First-principles data

RPBE run on Cr at the coincidence interface of Mo(110) with Si-terminated 3C-SiC(111), one solute atom per 0.84 nm², matched at 6:5 surface cells, rotated by 19.5°, SiC strained by 2.3% and 0.2% (remark: the same calculation in r2SCAN missed its lab check; an idealized interface, with no sites tried inside the SiC; includes a transfer of charge that parted faces wouldn't have) finished: Rice-Wang change in the work of separation per solute atom (negative if embrittling) (solute on the SiC fracture surface) = -0.28 eV
r2SCAN run on Ni substituting for Cu at the (112)[1-10] symmetric tilt grain boundary in θ-CuAl2, one solute atom per 0.83 nm² (remark: not checked against measurements; the fracture surfaces are metastable) finished: Rice-Wang change in the work of separation per solute atom (negative if embrittling) (solute at its most stable site on either fracture surface) = 0.42 eV, change in the work of separation per area (solute at its most stable site on either fracture surface) = 0.08 J/m², free-surface segregation energy from a substitutional site in bulk CuAl2 (negative if bound) (solute at its most stable site on either fracture surface) = 0.13 eV
PBEsol run on Zn at the coincidence interface of Ru(0001) with N-terminated wurtzite AlN(000-1), one solute atom per 0.76 nm², matched at 4:3 surface cells, rotated by 30°, AlN strained by 0.5% and 0.5% (remark: the same calculation in r2SCAN missed its lab check; an idealized interface, with no sites tried inside the AlN) finished: Rice-Wang change in the work of separation per solute atom (negative if embrittling) (solute on the Ru fracture surface) = -0.57 eV
RPBE run on Pt at a Σ = 19 (116)[1-10] symmetric tilt GB in body-centred cubic Mo, one solute atom per 0.61 nm² (remark: only its sign in r2SCAN was checked against measurements) finished: Rice-Wang change in the work of separation per solute atom (negative if embrittling) (solute at its most stable site on either fracture surface) = -0.43 eV
r2SCAN run on Ge at the Σ7 (0001) twist grain boundary in hcp Ru, one solute atom per 1.33 nm² (remark: only its sign was checked against measurements) finished: Rice-Wang change in the work of separation per solute atom (negative if embrittling) (solute at its most stable site on either fracture surface) = -1.01 eV, change in the work of separation per area (solute at its most stable site on either fracture surface) = -0.12 J/m²
RPBE run on Mg substitution for Ti at the (131) TB of C54 TiSi₂, one solute atom per 0.73 nm², with a the shortest axis and c the longest (remark: not checked against measurements; may depend strongly on the coverage) finished: Rice-Wang change in the work of separation per solute atom (negative if embrittling) (solute at its most stable site on either fracture surface) = -1.63 eV
RPBE run on Mo_Ti substitutional defect at the coherent heterointerface of C54 TiSi₂(001) and α-quartz SiO₂(0001) (O-terminated), one solute atom per 0.59 nm², matched at 1:1 surface cells, rotated by 0.1°, SiO2 strained by -2.9% and -3.4%, with a the shortest axis and c the longest (remark: the same calculation in r2SCAN missed its lab check; an idealized interface, with no sites tried inside the SiO2; the conductor would break within itself first; the fracture surfaces are metastable; the bare oxygen-rich face may have a lower form) finished: Rice-Wang change in the work of separation per solute atom (negative if embrittling) (solute on the TiSi2 fracture surface) = -0.19 eV
r2SCAN run on W_Al at the NiAl(110)/α-quartz SiO₂(0001) coincidence interface with O-terminated SiO₂, one solute atom per 1.74 nm², matched at 15:8 surface cells, rotated by 30°, SiO2 strained by 2.9% and 0.8% (remark: this method missed its lab check; an idealized interface, with no sites tried inside the SiO2; the partner has distorted; the conductor would break within itself first; the fracture surfaces are metastable; the bare oxygen-rich face may have a lower form) finished: Rice-Wang change in the work of separation per solute atom (negative if embrittling) (solute on the NiAl fracture surface) = 0.16 eV, change in the work of separation per area (solute on the NiAl fracture surface) = 0.01 J/m²
PBEsol run on copper segregated at the Ir(111)∥N-terminated wz-AlN(000-1) coincidence interface, one solute atom per 0.77 nm², matched at 4:3 surface cells, rotated by 30°, AlN strained by 1% and 1% (remark: the same calculation in r2SCAN missed its lab check; an idealized interface, with no sites tried inside the AlN; the fracture surfaces are metastable; includes a transfer of charge that parted faces wouldn't have) finished: Rice-Wang change in the work of separation per solute atom (negative if embrittling) (solute on the AlN fracture surface) = -0.09 eV
PBEsol run on P at the fcc Cu Σ13 (320)[001] symmetric tilt boundary, one solute atom per 0.69 nm² (remark: only its sign in r2SCAN was checked against measurements) finished: Rice-Wang change in the work of separation per solute atom (negative if embrittling) (solute left where the cleavage finds it) = -0.45 eV
RPBE run on P substituting for Si at the coincidence interface of tetragonal MoSi2(110) with N-terminated TiN(111), one solute atom per 0.71 nm², matched at 4:9 surface cells, rotated by 0.1°, TiN strained by 0.9% and 0.6% (remark: the same calculation in r2SCAN missed its lab check; an idealized interface, with no sites tried inside the TiN; the fracture surfaces are metastable) finished: Rice-Wang change in the work of separation per solute atom (negative if embrittling) (solute on the MoSi2 fracture surface) = -0.96 eV
RPBE run on Sc at the Mo(001)/TiN(001) coincidence interface, one solute atom per 0.79 nm², matched at 8:9 surface cells, rotated by 45°, TiN strained by -0.7% and -0.7% (remark: the same calculation in r2SCAN missed its lab check; an idealized interface, with no sites tried inside the TiN) finished: Rice-Wang change in the work of separation per solute atom (negative if embrittling) (solute on the TiN fracture surface) = 3.01 eV
RPBE run on substitutional Mo at the Al site of the Σ5 (310)[001] symmetric tilt grain boundary in CsCl-type IrAl, one solute atom per 0.85 nm² (remark: not checked against measurements) finished: Rice-Wang change in the work of separation per solute atom (negative if embrittling) (solute at its most stable site on either fracture surface) = 0.46 eV
RPBE run on Co segregant at the N-terminated Mo(110)/WC-type TaN(0001) coincidence interface, one solute atom per 1.05 nm², matched at 15:14 surface cells, rotated by 0.4°, TaN strained by 1.4% and -0.7% (remark: the same calculation in r2SCAN missed its lab check; an idealized interface, with no sites tried inside the TaN; the fracture surfaces are metastable) finished: Rice-Wang change in the work of separation per solute atom (negative if embrittling) (solute on the Mo fracture surface) = -0.63 eV
PBEsol run on Mn substituting for Ni at the coincidence interface of NiAl(110) with Ta-terminated WC-type TaN(0001), one solute atom per 1.51 nm², matched at 13:20 surface cells, rotated by 16.1°, TaN strained by 1.5% and -0.6% (remark: the same calculation in r2SCAN missed its lab check; an idealized interface, with no sites tried inside the TaN; the conductor would break within itself first) finished: Rice-Wang change in the work of separation per solute atom (negative if embrittling) (solute on the TaN fracture surface) = 1.07 eV
r2SCAN run on Mn in place of an interfacial Ru atom in the RuAl(110)/Ti(0001) coincidence cell, one solute atom per 1.26 nm², matched at 10:18 surface cells, rotated by 5.3°, Ti strained by -2.2% and -4.2% (remark: this method missed its lab check; an idealized interface, with no sites tried inside the Ti; the conductor would break within itself first) finished: Rice-Wang change in the work of separation per solute atom (negative if embrittling) (solute on the RuAl fracture surface) = -0.68 eV, change in the work of separation per area (solute on the RuAl fracture surface) = -0.09 J/m²
r2SCAN run on Cu substituting for Si at the (103)[010] symmetric tilt grain boundary in C11b MoSi2, one solute atom per 0.99 nm² (remark: not checked against measurements) finished: Rice-Wang change in the work of separation per solute atom (negative if embrittling) (solute at its most stable site on either fracture surface) = 0.90 eV, change in the work of separation per area (solute at its most stable site on either fracture surface) = 0.15 J/m², free-surface segregation energy from a substitutional site in bulk MoSi2 (negative if bound) (solute at its most stable site on either fracture surface) = -0.22 eV
RPBE run on Pd at the Cu(001)/TiN(001) coincidence interface, one solute atom per 0.83 nm², matched at 13:9 surface cells, rotated by 33.7°, TiN strained by 1.5% and 1.5% (remark: the same calculation in r2SCAN missed its lab check; an idealized interface, with no sites tried inside the TiN) finished: Rice-Wang change in the work of separation per solute atom (negative if embrittling) (solute on the Cu fracture surface) = 0.25 eV
r2SCAN run on N at the Σ5 (310)[001] symmetric tilt grain boundary in bcc W, one solute atom per 0.79 nm² (remark: only its sign was checked against measurements) finished: Rice-Wang change in the work of separation per solute atom (negative if embrittling) (solute at its most stable site on either fracture surface) = -1.58 eV, change in the work of separation per area (solute at its most stable site on either fracture surface) = -0.32 J/m²
PBEsol run on Hf at the Σ3 (112)[1-10] symmetric tilt grain boundary in fcc Rh, one solute atom per 0.71 nm² (remark: only its sign in r2SCAN was checked against measurements) finished: Rice-Wang change in the work of separation per solute atom (negative if embrittling) (solute left where the cleavage finds it) = 0.00 eV
RPBE run on bcc Ta Σ3 (111)[1-10] symmetric tilt grain boundary containing Si solute, one solute atom per 0.76 nm² (remark: only its sign in r2SCAN was checked against measurements) finished: Rice-Wang change in the work of separation per solute atom (negative if embrittling) (solute at its most stable site on either fracture surface) = 0.15 eV
RPBE run on Si substituting for Ti at the Σ5 (210)[001] symmetric tilt grain boundary in rock-salt TiN, one solute atom per 0.80 nm² (remark: not checked against measurements) finished: Rice-Wang change in the work of separation per solute atom (negative if embrittling) (solute at its most stable site on either fracture surface) = -0.67 eV
PBEsol run on substitutional Ta on Al sites at the RuAl(110)/TiN(111) interface (Ti-terminated TiN), one solute atom per 1.64 nm², matched at 13:21 surface cells, rotated by 11.3°, TiN strained by 1.7% and -1.2% (remark: the same calculation in r2SCAN missed its lab check; an idealized interface, with no sites tried inside the TiN; the conductor would break within itself first) finished: Rice-Wang change in the work of separation per solute atom (negative if embrittling) (solute on the RuAl fracture surface) = -0.10 eV
rev-vdW-DF2 run on Sb substituting for Si at the coincidence interface of C54 TiSi₂(001) with two sheets of graphene, one solute atom per 0.59 nm², matched at 1:4 surface cells, rotated by 0.1°, graphene strained by -2.8% and -3.4%, with a the shortest axis and c the longest (remark: the same calculation in r2SCAN missed its lab check; an idealized interface, with no sites tried inside the graphene; the fracture surfaces are metastable) finished: Rice-Wang change in the work of separation per solute atom (negative if embrittling) (solute on the TiSi2 fracture surface) = -0.17 eV
r2SCAN run on Mo at the coincidence boundary between Rh (111) and TiN (001), one solute atom per 1.00 nm², matched at 16:11 surface cells, rotated by 4.3°, TiN strained by 2.4% and -0.8% (remark: this method missed its lab check; an idealized interface, with no sites tried inside the TiN; the host has moments that may be an artifact) finished: Rice-Wang change in the work of separation per solute atom (negative if embrittling) (solute on the Rh fracture surface) = -0.21 eV, change in the work of separation per area (solute on the Rh fracture surface) = -0.03 J/m²
r2SCAN run on Mn segregated to the coincidence interface between Ru(0001) and O-terminated alpha-quartz SiO₂(0001), one solute atom per 0.82 nm², matched at 13:4 surface cells, rotated by 13.9°, SiO2 strained by -0.9% and -0.9% (remark: this method missed its lab check; an idealized interface, with no sites tried inside the SiO2; the fracture surfaces are metastable; the bare oxygen-rich face may have a lower form) finished: Rice-Wang change in the work of separation per solute atom (negative if embrittling) (solute on the Ru fracture surface) = 1.13 eV, change in the work of separation per area (solute on the Ru fracture surface) = 0.22 J/m²
r²SCAN+rVV10 run on Mg at the coherently matched interface of an h-BN bilayer with Cu(111), one solute atom per 0.66 nm², matched at 1:1 surface cells, rotated by 0°, BN strained by 0.7% and 0.7% (remark: the same calculation in r2SCAN missed its lab check; an idealized interface, with no sites tried inside the BN; includes a transfer of charge that parted faces wouldn't have) finished: Rice-Wang change in the work of separation per solute atom (negative if embrittling) (solute on the BN fracture surface) = 2.11 eV, change in the work of separation per area (solute on the BN fracture surface) = 0.51 J/m²
PBEsol run on substitutional Cu at the Al site of the Σ5 (210)[001] symmetric tilt grain boundary in CsCl-type NiAl, one solute atom per 0.73 nm² (remark: not checked against measurements) finished: Rice-Wang change in the work of separation per solute atom (negative if embrittling) (solute left where the cleavage finds it) = 0.35 eV
r2SCAN run on interfacial Sb in Mo(110)/bcc Ta(110) matched in a coincidence cell, one solute atom per 0.63 nm², matched at 9:8 surface cells, rotated by 19.5°, Ta strained by 1.1% and 1.1% (remark: this method missed its lab check; an idealized interface, with no sites tried inside the Ta; an atom of the conductor has entered the other material) finished: Rice-Wang change in the work of separation per solute atom (negative if embrittling) (solute on the Ta fracture surface) = -3.43 eV, change in the work of separation per area (solute on the Ta fracture surface) = -0.87 J/m²
r2SCAN run on Ru at the coincidence boundary between Rh (111) and Ti (0001), one solute atom per 1.00 nm², matched at 16:13 surface cells, rotated by 13.9°, Ti strained by 1.6% and 1.6% (remark: this method missed its lab check; an idealized interface, with no sites tried inside the Ti; a lower structure may exist; the conductor would break within itself first) finished: Rice-Wang change in the work of separation per solute atom (negative if embrittling) (solute on the Ti fracture surface) = -0.21 eV, change in the work of separation per area (solute on the Ti fracture surface) = -0.03 J/m²
r2SCAN run on Ag substituting for Al at the Σ5 (310)[001] symmetric tilt grain boundary in L1_2-Al₃Sc, one solute atom per 1.06 nm² (remark: not checked against measurements) finished: Rice-Wang change in the work of separation per solute atom (negative if embrittling) (solute at its most stable site on either fracture surface) = 0.36 eV, change in the work of separation per area (solute at its most stable site on either fracture surface) = 0.05 J/m², free-surface segregation energy from a substitutional site in bulk Al3Sc (negative if bound) (solute at its most stable site on either fracture surface) = -0.19 eV
RPBE+D4 run on S at the CSL interface of Ru(0001) with two graphene layers, one solute atom per 0.82 nm², matched at 13:16 surface cells, rotated by 13.9°, graphene strained by -1% and -1% (remark: the same calculation in r2SCAN missed its lab check; an idealized interface, with no sites tried inside the graphene; its dispersion energy is unsure; its electronic state is unsure) finished: Rice-Wang change in the work of separation per solute atom (negative if embrittling) (solute on the Ru fracture surface) = -1.85 eV